Computed values

vdW-DF-cx run on NiB (Cmcm) finished: density of states within about 0.2 eV of the Fermi energy = 0.291 states/eV per atom, ⟨v_F⟩ = 4.708 10⁵ m/s
sX-LDA run on tetragonal Mg2ScPd3 (P4/mmm, no. 123), +3% strain applied along the [110] axis finished: density of states within about 0.2 eV of the Fermi energy = 0.408 states/eV per atom
HSE06 run on tetragonal Nb2Ni (I4/mcm, no. 140) finished: density of states within about 0.2 eV of the Fermi energy = 0.859 states/eV per atom
TASK run on tetragonal ordered ZrIn0.5Al0.5 (P4/mmm, no. 123) finished: density of states within about 0.2 eV of the Fermi energy = 0.574 states/eV per atom, ⟨v_F⟩ = 4.626 10⁵ m/s